Compound & Space group & Theory & Result \\
\hline
Al1 Pd14 V1 & P4/mmm & r2SCAN & mean V spin moment together with the spin it induces in its surroundings 1.1 Bohr magnetons \\
C$_6$H$_6$N$_2$O$_8$U & Pc & r²SCAN+rVV10 & calculated band gap 2.35 eV \\
F6 Np1 Rb3 & P2$_1$/c & r²SCAN+U & Np-site μ$_{spin}$ magnitude (incl. SOC) 3.31 Bohr magnetons; net spin magnetic moment including spin–orbit interaction 3.89 μB per formula unit \\
C$_{14}$H$_{17}$NO$_2$ & P2$_1$ & r²SCAN+rVV10 & V/N 8.2 Å3/atom \\